Computed values

PBE run on Li2GeO3 (Cmc2_1), Al replacing Ge, 1 out of 6 finished: substitution energy = -0.84 eV
AM05 run on SnSiC2 (I-42d), Pb replacing Sn, 1 out of 8 (remark: doubtful: it includes the strain energy of another functional's geometry) finished: substitution energy = 1.46 eV
PBEsol run on NbSiC2 (P6_3mc), Ga replacing Si, 1 out of 8 finished: substitution energy = 0.91 eV
rSCAN run on GeSi3O8 (Cmmm), Ga substituting for Si (site 2 of 2), 1 in 6 (remark: doubtful: it includes the strain energy of another functional's geometry) finished: substitution energy = 4.46 eV
r2SCAN+rVV10 run on HfTiCO (R3m), Zr replacing Ti, 1 out of 7 (remark: doubtful: it includes the strain energy of another functional's geometry) finished: substitution energy = -0.02 eV
rev-vdW-DF2 run on Mo2SeTe3 (P3m1), S replacing Se, 1 out of 4 finished: substitution energy = -0.38 eV
PBEsol run on fluorite-type Al2Cu, Sn replacing Al, 1 out of 16 finished: substitution energy = 0.43 eV
PET-OMAD-S (machine-learned potential) run on GaP (R3m), Cd replacing Ga, +1.6% biaxial strain in the (111) plane, 1/16 doping finished: substitution energy = 1.13 eV
PET-OMat-S (machine-learned potential) run on LuCoMnSi2 (I-4m2), Ti replacing Lu, 1 out of 5 finished: substitution energy = 1.17 eV
PBEsol run on rock-salt YAs, Si replacing As, 1 out of 16 finished: substitution energy = 2.20 eV
MACE-MPA-0 (machine-learned potential) run on MgCdZn2O4 (Pm), Ga substituting for Cd (site 1 of 2), 1 in 4 finished: substitution energy = -1.68 eV
PBEsol run on Au2P3 (C2/m), As replacing P (3-fold site), 1 out of 18 finished: substitution energy = 0.16 eV
PET-OMat-S (machine-learned potential) run on HfZr3 (P6_3/mmc), W replacing Hf, 1 out of 6 finished: substitution energy = 1.49 eV
optB88-vdW run on HfTi2TaSi8 (Pm), Pb replacing Ti (site 2 of 2), 1 out of 4 (remark: doubtful: it includes the strain energy of another functional's geometry) finished: substitution energy = 5.65 eV
rev-vdW-DF2 run on ZrHfS3Se (P3m1), Cl replacing Se, 1 out of 4 (remark: doubtful: it includes the strain energy of another functional's geometry) finished: substitution energy = -0.89 eV
PBE run on beta-Si3N4 (P63/m), C substituting for N (site 1 of 2), 1 in 16 (remark: doubtful: it includes the strain energy of another functional's geometry) finished: substitution energy = 3.42 eV